{"formula": "MgZn5BeAl10GeO24", "sg": "Cm", "xc": "a search for surface states (r²SCAN)", "remark": "may differ on a face or cut of like energy", "surface band gap (semilocal DFT) [eV]": 3.40}
{"formula": "CsIr(SO4)2", "sg": "P-3", "xc": "HSE", "heat of formation [eV/atom]": -1.38}
{"formula": "PtTe4", "sg": "P2/m", "case": "(110) surface", "xc": "r²SCAN+rVV10", "surface formation energy [J/m^2]": 0.38}
{"formula": "TiNbRh2(101)", "sg": "I4/mmm", "xc": "r²SCAN", "electron work function [eV]": 3.75}
{"formula": "LiZrTiTaC2S2", "sg": "P63mc", "case": "(0001) surface", "xc": "the study of adsorption in HSE06 (starting from r²SCAN's structures)", "E_ad of H using HSE06 [eV]": 0.37}
{"formula": "ordered In0.2Ga0.8Sb", "sg": "R3m", "xc": "HSE", "theoretical bandgap [eV]": 0.44}
{"formula": "LiSrLaTeO6(011)", "sg": "Pc", "xc": "r²SCAN", "surface formation energy [J/m^2]": 0.88}
{"formula": "ThMn2SiC", "sg": "Cmcm", "xc": "SCAN", "volume per atom [Å³ per atom]": 15.5}
{"formula": "TiTa3Co8Ga3Si", "sg": "Pm-3m", "xc": "r²SCAN", "volume per atom [Å³ per atom]": 12.7}
{"formula": "Cr2B", "sg": "I4/mcm", "case": "(211) surface, no spin", "xc": "r²SCAN", "electron work function [eV]": 4.91, "experiment": "Cr2B (phase not stated): work function 2.58 eV (298 K)"}
{"formula": "PaNiAs(10-11)", "sg": "P-6m2", "xc": "r²SCAN", "remark": "on the Ni side of (10−11), nearest to Ni", "r2SCAN final-state (FS) energy of H2 split into neighbouring adsorbates [eV]": -2.02}
{"formula": "MoO3 (molybdenum trioxide)", "sg": "P6_3/m", "case": "(10-10) face", "xc": "r²SCAN+U+rVV10", "ionization potential (IP) [eV]": 8.37, "experiment": "MoO3 (Pnma): ionisation energy 9.5 eV"}
{"formula": "Th2PO2", "sg": "P-3m1", "case": "(01-12) surface", "xc": "r²SCAN", "surface formation energy [J/m^2]": 1.01}
{"formula": "Sr16Co7PtMo8O48", "sg": "P-1", "xc": "r²SCAN+U", "modulus of rigidity (G) [GPa]": 42, "modulus of elasticity [GPa]": 113}
{"formula": "FeNi6Al", "sg": "Fm-3m", "xc": "r²SCAN", "heat of formation [eV/atom]": -0.27}
{"formula": "ordered In0.4Ga0.6Sb0.6As0.4(152)", "sg": "Imm2", "xc": "r²SCAN+rVV10", "surface formation energy [J/m^2]": 0.69}